Formula; Symmetry; System; Theory; Remark; E_vac − E_VBM [eV]
Cu2Te2O5Cl2; P-4; (110) surface, ending in O over Cl, from the bulk band edges; r2SCAN; -; 6.64
tetragonal Mg4VO5; I4/m; (110) face, terminated by half a layer of VO, with MgO beneath, from the bulk band edges; r²SCAN+U; -; 2.65
hexagonal Er3CuSiS7; P63; (11-20) face, Er-terminated, with ErS beneath, from the bulk band edges; r2SCAN; 4f levels left out; 4.62
AlCl3; C2/m; (001) surface, ending in 3 Cl over 2 Al, from the bulk band edges; r²SCAN+rVV10; -; 8.08
hexagonal aluminum iodate; P63; (11-20) face, O-terminated, with IO, half a layer of O, O, 2 I, half a layer of O, O, O and O beneath, from the bulk band edges; HSE06; -; 9.25
tetragonal BeAl2SiN4; I-42m; (110) face, Al2N2-terminated, with BeSiN2 beneath, from the bulk band edges; r2SCAN; -; 6.02
Ba4HfAs4; P42/nmc; (100) surface, ending in Ba (out of BaAs) over As (out of BaAs) and Ba2HfAs2, from the bulk band edges; HSE06; -; 3.12
C13H13AgN4O3S; P-1; (10-1) surface, ending in 2 H over C2H and C3H, from the bulk band edges; HSE06; -; 5.80
GeSiS3; P21/c; (100) surface, ending in S over Si, from the bulk band edges; HSE06; -; 6.36
AgCu2PS4; I-42m; (112) surface, ending in 2 S over S, from the bulk band edges; r2SCAN; -; 5.59
orthorhombic Ti3Sn2O10; Cmm2; (010) face, terminated by 5 O, with Ti6Sn4O10 beneath, from the bulk band edges; HSE06; -; 8.23
Ag2In2Te3S; C2; (001) surface, ending in half a plane of Te over Ag, from the bulk band edges; r²SCAN+rVV10; -; 5.50
monoclinic MgRuO4; P2/c; (010) face, terminated by 4 O, with 2 Ru beneath, from the bulk band edges; r2SCAN; -; 6.43
tetragonal AgZn2GaS4; I-42m; (101) face, terminated by half a layer of Ag, with S beneath, from the bulk band edges; r2SCAN; -; 6.04
monoclinic AlH2P3O10·2H2O; P2/c; (100) face, H-terminated, with half a layer of O, H, H, half a layer of O and P beneath, from the bulk band edges; HSE06; -; 7.88
YNiSb; F-43m; (100) surface, ending in Ni over YSb, from the bulk band edges; HSE06; -; 3.82